DFT results

NiIr2 (space group P-3m1); r2SCAN; unscreened plasma energy of free electrons: 6.97 eV; least unscreened plasma energy over polarisations: 5.85 eV; plasmonic quality −ε1/ε2 at 633 nm: 0.90; sunlight absorbed by an opaque piece: 21 %; daylight through a 10 nm film: 14 %; width of hyperbolic range: 0.00 eV